Task: estimate the PET-MAD, harmonic (on a structure that the potential relaxed and DFT didn't) result for BaNi2Ge2 (C2/m).
Answer: minimum optical mode frequency at Γ from a machine-learning force field (MLFF, imaginary modes negative) 63 cm^-1, ω$_{max}$(Γ) (MLIP, no LO-TO splitting) 293 cm^-1, minimum phonon frequency over cell-doubling q-points with a machine-learned interatomic potential (negative values denote imaginary frequencies) 40 cm^-1, largest imaginary phonon frequency from a machine-learning potential (given as negative, 0 if none) 0 cm^-1, maximum phonon frequency (machine-learning potential) 294 cm^-1 and average phonon frequency from a machine-learning interatomic potential 157 cm^-1

Q: What does rev-vdW-DF2 give for trigonal ordered HfTe$_{0.5}$S$_{1.5}$ (P$\bar{3}$m1)?
A: The net magnetic moment μ is 0.00 μB per atom.